Simulation summary

F-substituted Cl:Si(100)-(2×1) (5.1 F/nm² replacing Cl, originally one Cl per dimer atom), recoil ejection of F from the surface, 1.18 nm² slab at 0 K, F launched at 6.879 eV along the outward normal from 0.42 Å below the top atom, 1 bond to substrate Si, single run; r2SCAN molecular dynamics; restoring force F acting on the recoiling F atom at 6.75 fs: 4.08 eV/Å; restoring force F acting on the recoiling F atom at 14.92 fs: 3.14 eV/Å; restoring force F acting on the recoiling F atom at 25.41 fs: 1.96 eV/Å; restoring force F acting on the recoiling F atom at 36.51 fs: 1.18 eV/Å; restoring force F acting on the recoiling F atom at 52.93 fs: 0.43 eV/Å
O_Te defect in a free-standing GaTe monolayer; rev-vdW-DF2 (remark: a lower bound, as the guest's own compounds aren't counted; not checked against measurements); neutral defect formation energy (Ga-rich, O from O2 gas): -2.15 eV; neutral defect formation energy (Te-rich, O from O2 gas): -1.57 eV
H interstitial in amorphous In-Ga-Zn-O (In:Ga:Zn = 1:2:1); HSE06 (remark: a learned potential made the glass; not checked against measurements; the RPA puts such levels lower in energy); inter-sample SD of the (+1/-1) defect transition level from each charge state's minimum-energy site (non-hydride configurations excluded at q = -1): 0.19 eV; std. dev. over samples of the +1/-1 transition energy level, most stable site for each charge: 0.23 eV
amorphous In-Ga-Zn oxide (In:Ga:Zn = 2:1:2), In atom (neighbours O at 2.07, 2.08, 2.14, 2.17 and 2.23 Å; nearest metal In at 3.26 Å), defect-free, quenched sample 2; LAK ΔSCF on r2SCAN geometries (remark: not checked against measurements; a learned potential made the glass); In 3d core-level binding energy shift relative to the In average in the defect-free film: -0.03 eV
interstitial H in amorphous In-Zn oxide (In:Zn = 1:3), 153-atom sample no. 7; DD-PBE0 (remark: a learned potential made the glass; the activation energy is too high, to judge by measurements); migration energy for long-range transport measured from the global-minimum site, charge state +1: 1.41 eV
adsorbed SiCl2SiCl3 on Si-terminated TaSi2(10-12); RPBE//rev-vdW-DF2 (remark: the same calculation in rev-vdW-DF2 missed its lab check); energy of formation from HCl(g), SiH4(g) and H2(g): -3.34 eV
an O vacancy near the interface of SiO2 on the polar faces of GaN, 6.1 Å into the amorphous SiO2 from interface 1, the Ga face, (0001), of GaN against SiO2, total charge 0, reaction: Si-Si + H2O → Si-OH + H-Si; HISS (remark: one path at one site in one model; may include a change elsewhere in the stack; not checked against measurements); forward energy barrier: 0.93 eV; back-reaction barrier, E_b,rev: 3.77 eV; total-energy change from initial to final state: -2.85 eV
underdense amorphous InGaZnO4 of density 5.24 g/cm³, H atom (of a hydroxyl; nearest O at 0.984 and 1.97 Å; its O has Zn at 1.96 Å (which has 3 O), Zn at 2.16 Å (5 O), In at 2.22 Å (3 O)) at interstitial H (charge -1; as a hydroxyl; nearest metals Zn at 2.3 Å, Zn at 2.6 Å, In at 2.9 Å, In at 3.0 Å and In at 3.3 Å); HSE06 on r2SCAN geometries (remark: such values missed their lab check, which had only other elements; a learned potential made the glass; metals trap two of the electrons, and in HSE06 such forms are almost never as stable as charge +1); nuclear quadrupole coupling constant C_Q of ²H: 0.246 MHz; electric field gradient asymmetry parameter: 0.03
amorphous SiO2 surface with 4.1 OH nm⁻², etch step (*O)3SiF + HCl(g) → (*O)2SiClF + *OH (HCl breaking the Si-O back bond), initial bond lengths at one Si site: Si–F 1.58 Å, Si–O 1.60, 1.61, 1.63 Å, cell area 1.45 nm²; r2SCAN+rVV10 (remark: one patch of a glass that a learned potential made; one site of one small amorphous model; the reference surface relaxed to a lower form; the surface is metastable, as it has a lower form); ΔZPE of activation from the adsorbed state: 0.01 eV; ZPVE correction to the saddle-point energy relative to isolated reactants: 0.07 eV; ZPE correction to the adsorption energy before reaction: 0.06 eV; zero-point contribution to the reaction energy, referenced to the separated reactants and taken to the product: 0.12 eV
gas-phase reaction Bi(NMe2)3 + H2O → Bi(NMe2)2(OH) + HNMe2; CCSD(T)//PBE0-D3(BJ) (remark: not checked against measurements; the barrier from the reactants' complex may be much higher); ΔH‡ (298 K), one step, relative to separated reactants: 3.5 kJ/mol
gaseous AlMe, name: methylaluminium; ωB97M-V without VV10//ωB97X-D3(BJ) (remark: not checked against measurements); mean electronic polarisability at zero frequency: 9.04 Å³
a 6-atom Au cluster on monolayer h-BN, lowest form found, unreacted with the surface; r2SCAN+rVV10 (remark: this method missed its lab check); binding energy per atom relative to isolated adatoms (positive = bound): 1.82 eV; reaction energy for cluster(N) → cluster(N−1) + isolated adatom, all adsorbed: 3.08 eV; per-atom energy with the bulk metal as zero: 1.46 eV; average energy per atom needed to remove all atoms of the cluster from the surface to vacuum as free atoms: 2.36 eV; ΔE of fission into supported clusters of size 4 and 2: 2.23 eV; ΔE of fission into supported clusters of size 3 and 3: 3.61 eV
dicobalt hexacarbonyl tert-butylacetylene adsorbed on bare Ru(0001), associative (non-dissociative) adsorption at 0.63 nm⁻²; vdW-DF2 (remark: partly dissociated, with a bond stretched by over 18%); shortest adsorbate–surface C–Ru distance: 2.15 Å
p(2×2)-O/Ir(111) (0.25 ML, fcc hollow), C atom (in C4H10Al; bonded to 2 H, C and Al) of reacted AlEt3 (split into C4H10Al (on Ir and O) and C2H5 (on O)), surface coverage 0.98 nm⁻²; r2SCAN ΔSCF on r2SCAN+rVV10 geometries (remark: its lab check passed, but had no case like this; other products may be lower); C 1s BE (vs. E_F, one-point calibration to experiment): 283.04 eV
Si dangling bond with three Si back-bonds near the SiO2/Si0.75Ge0.25(001) interface, the Si0.75Ge0.25 strained to Si, 0.8 Å into the Si0.75Ge0.25 from interface 2, total charge -1, reaction: Si-H + H in a bond of the channel → bare Si + H2; HISS + transition-state theory with a kT/h prefactor (remark: one path at one site in one model; the bonds that change differ from those named; the products have a lower arrangement; the same calculation in HSE06 missed its lab check); log10(k_reverse [s⁻¹]) at 125 °C, incl. ZPE: 6.3; log10(k_reverse [s⁻¹]) at 400 °C, incl. ZPE: 9.2
free-standing (-201) nanosheet of β-Ga2O3 (C2/m) containing 6 layers of cations, 2×1 slab with HCl adsorbed on both sides, 2 per 45 Å² on each, indexed to a 12.2 × 3.0 × 5.8 Å cell; r2SCAN+rVV10 (remark: not checked against measurements); effective coordination number in cation layer 1 from the surface, averaged over both faces: 4.7; effective coordination number in cation layer 2 from the surface, averaged over both faces: 4.9; effective coordination number in cation layer 3 from the surface, averaged over both faces: 4.9
Cu in Fm-3m, cleavage along a (111) plane decorated with H interstitials, 36.17 H atoms/nm² (2 per primitive in-plane cell), charge-neutral supercell, cleaved between atomic layers 2.06 Å apart; r2SCAN (remark: the guests by themselves already part the crystal); ideal work of separation (rigid, fully separated): 0.108 J/m2
interstitial Cl in amorphous In-Ga-Zn oxide (In:Ga:Zn = 5:1:3), charge -1, as a chloride ion, with Cl bonded to Zn at 2.49 Å, Zn at 2.72 Å, In at 2.74 Å; r2SCAN (remark: a learned potential made the glass); highest harmonic wavenumber of the defect with the host atoms frozen: 243 cm⁻¹; Bader charge on that Cl atom: -0.70 e
a-HfO2 with a surface OH coverage of 6.7 per nm², reaction O-H* + MoCl5 → O-MoCl4* + HCl at a full inhibitor layer of butylphosphonic acid (bound by BuPO3H2 + OH* → PC4H10O3* + H2O; 3.3 per nm²), less one molecule per cell,, 1.19 nm² supercell; rev-vdW-DF2//r2SCAN+rVV10 (remark: not checked against measurements; from a constrained structure, not a true saddle; one patch of a glass that a learned potential made); apparent barrier (transition state vs. separated reactants): -0.64 eV; ΔE‡ (from the adsorbed state): 0.54 eV; increase in TS energy caused by the inhibitor, relative to the uninhibited surface, each at its best site: 0.99 eV
Br atom elimination from YBr3 upon gas-phase electron capture to leave the YBr2⁻ anion; CCSD(T)//ωB97X-D3(BJ) (remark: not checked against measurements); minimum energy thermochemically required for the reaction at 0 K: 2.89 eV
the reaction CH4* → CH3* + H* on Al-terminated θ-CuAl2(001) precovered with 8.2 CH3 per nm², 1.46 nm² cell; optB88-vdW//rev-vdW-DF2 (remark: the same calculation in rev-vdW-DF2 missed its lab check on clean surfaces' barriers; the surface itself rearranges; the layer rearranges into a higher form than its reference, and a lower one may exist); reverse activation barrier from the separately adsorbed products: 1.57 eV
Al–N bond cleavage by aqueous HF in [Al(OH)3–NH2]⁻ (a cluster model of AlN in alkaline solution), microsolvated by 3 extra waters, 1 mol/L etchant, metal binds the entering ligand first; ωB97M-V/SMD//B3LYP-D4 (remark: this method missed its lab check; includes the metal's uptake of water; the metal may hold too few waters); relative Gibbs energy of the pre-reactive complex (25 °C, separated reactants as zero): -63.1 kJ/mol; G_rel of the 1st TS (forming Al–F bond, 25 °C, zero at separated reactants): -59.6 kJ/mol; free energy at 25 °C of the intermediate with the bond unbroken and a new non-aqua ligand on the metal centre, relative to the isolated reactants: -106.0 kJ/mol; Gibbs free energy of TS2 (Al–N bond cleavage) relative to the separated reactants at 25 °C: -94.5 kJ/mol; Gibbs free energy of the product complex relative to the separated reactants at 25 °C: -103.3 kJ/mol
HBr adsorbed on chlorinated rutile TiO2(110), with 2.6 terminal Cl and 2.6 bridging Cl per nm², coverage 0.87 per nm², intact; RPBE-D3//r2SCAN+rVV10 (remark: not checked against measurements; depends on the slab's thickness; at best metastable, as a reacted form is lower in r2SCAN+rVV10); energy of adsorption, negative when adsorption is favorable: -0.43 eV
the reaction CH2CHCO* + O* → CHCHCO* + OH* on Rh(111); harmonic transition-state theory on r2SCAN+rVV10//rev-vdW-DF2 (remark: the same calculation in rev-vdW-DF2 missed its lab check on barriers; the slab's lower magnetic state isn't used); log10 of the site-normalized forward rate constant in s⁻¹ at unit coverages, 200 °C: -2.0; log10 of the site-normalized forward rate constant in s⁻¹ at unit coverages, 300 °C: 0.7; log10 of the site-normalized forward rate constant in s⁻¹ at unit coverages, 400 °C: 2.6; base-10 logarithm of the per-site reverse rate constant in s⁻¹ at 300 °C and unit coverages: 1.2
amorphous In-Ga-Zn-O (In:Ga:Zn = 5:1:6), O atom (bonded to 1 In and 2 Zn; 2.65 Å from the defect) at an O vacancy (charge +2; the missing O was bonded to 2 In and 2 Zn; nearest metals In at 2.2 Å, Zn at 2.2 Å, Zn at 2.2 Å, In at 2.3 Å and Zn at 3.6 Å); r2SCAN (remark: such values missed their lab check; a learned potential made the glass; includes a lasting rearrangement of the glass); ¹⁷O C_Q: 4.40 MHz; electric field gradient asymmetry parameter: 0.85
GaN(0001) with 0.75 ML OH and 0.25 ML H2O on the top-layer Ga atoms, band of the O-H stretch of hydrogen-bonded OH2 bonded to Ga (the 5th highest in wavenumber of 5 such; one mode per cell), cell area 1.0 nm²; rev-vdW-DF2 (remark: the slab has an unscreened polarization field); bond length averaged over the stretching bonds: 1.038 Å
reaction Mo(N(CH3)2)3* → Mo(N(CH3)2)2* + N(CH3)2* on Mo(321); optB88-vdW//rev-vdW-DF2 (remark: the same calculation in rev-vdW-DF2 missed its lab check); activation barrier relative to the adsorbed reactant: 0.02 eV
the aqueous equilibrium [WO2F3(H2O)]⁻ + HF ⇌ [WOF4(OH)]⁻ + H2O; DLPNO-CCSD(T)/CBS//B3LYP-D4 plus ωB97M-V/SMD solvation with no outer waters (remark: not checked against measurements, and ωB97M-V/SMD's mean absolute error on binding constants is 8.1 log units); base-10 logarithm of the equilibrium constant at 25 °C: -0.5
bare TiN(100), ordered monolayer of the phosphonic acid C6H7O3P (R-PO(OH)2 → RPO3H* + ½ H2, R = phenyl), 3.2 molecules per nm², 2 per cell; BEEF-vdW on rev-vdW-DF2 geometries (remark: not checked against measurements); monolayer formation energy per molecule from the uncoated substrate and the vapor (negative values favorable): -2.91 eV; work function of the unfunctionalized surface: 3.15 eV
gas-phase protolysis Rh(acac)3 + HCl → Rh(acac)2Cl + Hacac, Hacac: acetylacetone (enol), acac: acetylacetonate; ωB97M-V//ωB97X-D3(BJ) (remark: this method missed its lab check on activation energies); activation enthalpy ΔH‡ at 298 K for the singlet pathway from isolated reactants: 92.1 kJ/mol
Cl interstitial in amorphous In-Ga-Zn-O (In:Ga:Zn = 2:2:1), form at this site for q = -1: chloride ion, bonds: Cl–Zn 2.40 Å and Cl–In 2.54 Å, E_C − E_F = 0 eV, reference: ½Cl2; r2SCAN (remark: a learned potential made the glass; not checked against measurements; one site in one model; includes a lasting rearrangement of the glass); energy required to form the defect in charge state -1: -0.57 eV
gas-phase dissociative ionization e⁻ + Au(CNMe) → Au⁺ + CNMe + 2 e⁻, CNMe: methyl isocyanide; B2GP-PLYP-D3(BJ)//ωB97X-D3(BJ) (remark: not checked against measurements); minimum energy thermochemically required for the reaction at 0 K: 10.26 eV